Simulation summary

Formula  Symmetry  Functional  Magnetic moment [Bohr magnetons per atom]
TlMnZrF7 (thallium manganese zirconium fluoride)  Cmcm, no. 63  r2SCAN+U  0.00